Computed values

compound & space group & theory & formation energy [eV atom⁻¹] \\
\hline
PbBrCl & Pnma & r2SCAN+rVV10 & -1.2 \\